Calculated properties

| Compound | Symmetry | Case | Method | Remark | Result | experiment |
|---|---|---|---|---|---|---|
| RbBC | P63/mmc, no. 194 | - | HSEsol | - | calculated minimum direct band gap 1.027 eV | - |
| Sr2Fe2OS2Cl2 | I4/mmm, no. 139 | uniaxial strain ε = -2% along [001] | r2SCAN+SOC | - | magnetic moment per atom 0.89 μB/atom | - |
| CsMg4P2As | P4/mmm, no. 123 | - | SG4 | doubtful | static relative permittivity 13.6 | - |
| FeAuF6 | R-3, no. 148 | +1.6% biaxial (10-10) strain at constant perpendicular cell length | r2SCAN+rVV10 | - | largest local magnetic moment (spin contribution) 3.999 μB; E_strain 1.962 meV atom⁻¹; half-trace of the in-plane stress tensor (compression negative) 1.472 GPa | - |
| B2CS | I-42d | - | r2SCAN | - | me* 0.35 m_0 | - |
| TlZnInCl6 | P312, no. 149 | - | HSE06 | without LO-TO splitting | highest Γ-point phonon frequency 276 1/cm | - |
| TiRh2Ga | I4/mmm, no. 139 | - | HISS | without LO-TO splitting | highest Γ-point phonon frequency 267 1/cm | - |
| Mo6RuAl | Pm-3, no. 200 | - | LDA | doubtful: the average over energy may be far from the value at the Fermi level itself, and can even change the other way | average DOS within approximately ±0.2 eV of the Fermi level 1.251 states/eV per atom | - |
| Pd2AuIn | P4/mmm, no. 123 | - | r2SCAN | - | average DOS within approximately ±0.2 eV of the Fermi level 0.169 states/eV per atom; average vF 6.232 10⁵ m/s; GH 56.57 GPa; VRH-averaged elastic modulus E 151.3 GPa; single-crystal elastic constant C11 211.0 GPa; single-crystal elastic constant C12 120.9 GPa | - |
| yttrium nickelate (YNiO3) | R-3c, no. 167 | - | MS1 | - | average DOS within approximately ±0.2 eV of the Fermi level 0.334 states/eV per atom | - |
| In2SeBr4 | I4/mmm, no. 139 | - | PBEsol | - | bulk elastic modulus 16 GPa | - |
| Y4MoAl3 | I4/mmm, no. 139 | - | SCAN | - | average DOS within approximately ±0.2 eV of the Fermi level 0.544 states/eV per atom | - |
| Nb3Sb | Pm-3n, no. 223 | - | r2SCAN | - | bulk elastic modulus 182 GPa | - |
| AgPS | Pnma, no. 62 | - | SevenNet-0 (machine-learned potential) | - | bulk elastic modulus 36 GPa | - |
| BaZnGa2Al | I-4m2, no. 119 | uniaxial strain ε = -1% along [001] | LDA | - | calculated electronic band gap 0.00 eV | - |
| SrCaAg2Au2Si4 | C222, no. 21 | - | LDA | - | cell volume per atom 18.5 Å³/atom | - |
| Ba6Cu2AuBi3 | Immm, no. 71 | - | HISS | doubtful | me* 0.16 m_0 | - |
| Ga2AsSb | Pmm2, no. 25 | - | r2SCAN | - | E_f -0.32 eV/atom | - |
| GaAl3N3As | P3m1, no. 156 | ε_biax = -0.8% in the (0001) plane | HSE06 | - | calculated electronic band gap 0.00 eV | - |
| NbNi6Ga | P-6m2 | - | SevenNet-l3i5 (machine-learned potential) | - | bulk elastic modulus 213 GPa | - |
| Al5NP4 | I-4, no. 82 | - | GFN1-xTB (tight binding) | - | cell volume per atom 19.4 Å³/atom | - |
| Sc2HfIr2 | P-3m1, no. 164 | uniaxial strain ε = +0.75% along [11-20] | r2SCAN | - | wavenumber of the lowest-lying optical phonon at the Brillouin zone centre (negative if imaginary) 120.3 1/cm | - |
| MgGa2HfO6 | R3, no. 146 | uniaxial strain ε = +1.2% along [11-20] | PBEsol | - | calculated minimum direct band gap 3.599 eV | - |
| In2Al3As5 | R-3m | - | MACE-MPA-0 (machine-learned potential) | - | cell volume per atom 20.4 Å³/atom | - |
| Mg2LaHg2 | Fmmm, no. 69 | - | PBEsol | - | calculated electronic band gap 0.00 eV | - |
| Cs2SnH6 | P-3m1, no. 164 | - | HSE06 | - | calculated minimum direct band gap 2.602 eV; reciprocal of the direction-averaged inverse hole effective mass 1.115 m_0; GH 8.37 GPa; VRH-averaged elastic modulus E 20.61 GPa; single-crystal elastic constant C11 33.56 GPa; single-crystal elastic constant C12 9.60 GPa | - |
| LiHfIrGe | F-43m, no. 216 | +1.5% [001]/[110] shear strain | HSE06 | - | calculated electronic band gap 1.85 eV | - |
| SnGe | P-3m1, no. 164 | ε_biax = -0.8% in the (0001) plane | SevenNet-0 (machine-learned potential) | - | E_strain 0.558 meV atom⁻¹; half-trace of the in-plane stress tensor (compression negative) -0.351 GPa | - |
| LaPbO2Br | I4mm, no. 107 | +2% biaxial (001) strain at constant perpendicular cell length | HSE06 | - | calculated minimum direct band gap 4.041 eV | - |
| Li2O | Fm-3m | -4.5% biaxial strain in the (110) plane | DD-r2SCANH | - | calculated electronic band gap 8.59 eV | unstrained Li2O (Fm-3m): band gap = 8.0 eV (single crystal) |
| RuPt3 | Cmmm, no. 65 | - | TPSS | - | cell volume per atom 14.9 Å³/atom | - |
| Ti4NiPd | Cmmm, no. 65 | - | EAM (force field) | without LO-TO splitting | highest Γ-point phonon frequency 280 1/cm | - |